Computed values

first saddle point along the Si–Ge bond-breaking path for Si(GeH₃)(OH)₂-GeH₃ (SiGe cluster model) + H2O in the aqueous phase, 1 further explicit water, in pure water, direct path with no adduct; at this point: Si-O forms, Si-Ge breaks and H transfer by ωB97M-V/SMD//B3LYP-D4 => Si-Ge Wiberg bond order (bond to the leaving group) 0.18, IAO charge on the central Si atom 1.50 e, leaving Ge atom charge (IAO) -0.37 e, WBI of the forming Si–O bond 0.56